As2Te3 (arsenic(III) telluride) (P-1, No. 2), P_As center (3-fold site), 1 of 20 replaced; r2SCAN+D3(BJ); substitution energy: 0.41 eV
Ca4IrO6 (R-3c), Bi replacing Ir, 1 in 4; r2SCAN+D3(BJ)-ATM; net spin moment of the cell: 2 μB; largest spin moment on one atom: 0.575 μB